Simulation summary

PBE run on monoclinic In5BN3P3 in Cm finished: density of states N(E) averaged over approximately EF ± 0.4 eV = 0.120 states/eV per atom
TPSS run on monoclinic NiPtSi2 in P21 finished: density of states N(E) averaged over approximately EF ± 0.4 eV = 0.281 states/eV per atom